- amorphous InGaZnO₄, Ga atom (with a share of the trapped electrons; neighbours O at 1.88, 1.90, 2.05 and 2.16 Å; nearest metal Zn at 2.91 Å; 1.86 Å from the defect) at an O vacancy (charge 0; the missing O was bonded to 1 In, 1 Ga and 1 Zn; nearest metals Zn at 1.6 Å, Ga at 1.9 Å, In at 1.9 Å, Ga at 2.6 Å and Ga at 3.0 Å): r2SCAN ΔSCF (remark: not checked against measurements; a learned potential made the glass) gallium 2p core-level binding energy minus its mean value in the film without defects -0.53 eV